Calculated properties

Formula	Symmetry	Theory	Remark	K_0 [GPa]
tetragonal Zr2PtNi	P4/mmm	EAM (force field)	doubtful: it relaxed to a cell whose proportions differ from the given one's by over 8%	137